MnPd14Au in P4/mmm, no. 123, neutral Au on the Pd site (site 3 of 5), 32-atom cell; r²SCAN; N(E) within ~0.4 eV of E_F: 1.151 states/eV per atom; spin polarization near E_F: -20.96 %; net μ_spin per cell: 16.76 Bohr magnetons; max. atomic spin moment m_s: 4.321 Bohr magnetons
AgAl (001) in Pmmn, no. 59, 14.2 Å film; r²SCAN; workfunction: 4.00 eV
TiNb5Mo4Co2 in I4mm, no. 107; HSE; computed band gap E_g: 0.00 eV
D03-ordered Fe3Al, Ru substituting for Fe (next to 8 Fe), 1 in 24; r²SCAN; N(E) within ~0.4 eV of E_F: 0.764 states/eV per atom; spin polarization near E_F: -55.26 %; net μ_spin per cell: 58.98 Bohr magnetons; max. atomic spin moment m_s: 2.705 Bohr magnetons
Fr2RbLuF6 in Fm-3m, no. 225; PET-MAD-S 1.6 (machine-learned potential); Voigt–Reuss–Hill shear modulus: 11.83 GPa; VRH Young's modulus: 31.85 GPa; elastic stiffness coefficient c11: 70.72 GPa; elastic stiffness coefficient c12: 16.55 GPa; elastic stiffness coefficient c44: 6.27 GPa; ν (Hill average): 0.347
A-type Y2O3 (10-11) in P-3m1, no. 164, 11.1 Å film; GGA-PBEsol; computed band gap E_g: 0.36 eV [experimental value: bulk Y2O3 (Ia-3): band gap = 5.6 eV (approximate)]
Zr3PdAl3Ge2 in P31m, Si substituting for Ge, 1 in 6; TM; N(E) within ~0.4 eV of E_F: 0.637 states/eV per atom
In5Bi (10-10) in R32, no. 155, 9.9 Å film; HSE; computed band gap E_g: 0.00 eV
V2NiSi2 (001) in C2/m, no. 12, 7.6 Å film; r²SCAN; N(E) within ~0.2 eV of E_F: 0.653 states/eV per atom
Sr5Ta2Sb2O15 in P3m1, no. 156; r²SCAN; hole effective mass m_h* harmonically averaged over directions: 1.669 m0
NiWO4 in P21/c, no. 14; r²SCAN; net magnetization: 0.33 μB per atom
TaNbCrFe in P4mm, (110) surface, 4.3 Å film; HISS; computed band gap E_g: 0.00 eV